First-principles data

* orthorhombic YPtAl (Pnma): r2SCAN meta-GGA share of sunlight that a flat surface absorbs 42 %, plasmonic quality −ε1/ε2 at 633 nm 0.18, reflectance at 633 nm 54 %, transmittance of daylight through a film 10 nm thick 31 %
* ZnSnN2 (I-42d), temperature: 300: Boltzmann equation in PET-MAD, on a structure that the potential relaxed and DFT didn't share of the lattice thermal conductivity that is tunnelling between modes at 300 K by the Boltzmann equation in a learned potential 1 %, share of the heat-carrying phonons' scattering that is by four-phonon collisions at 300 K by the Boltzmann equation in a learned potential 5 %, free path beyond which half of the heat is carried at 300 K by the Boltzmann equation in a learned potential 181.3 nm
* Li3AlF6 (R3): r2SCAN meta-GGA density 2.93 g/cm³, energy above competing phases -21 meV/atom, cohesive energy 4.83 eV/atom
* cubic LiScPdSn (F-43m): r2SCAN+rVV10 electron effective mass 0.91 m_e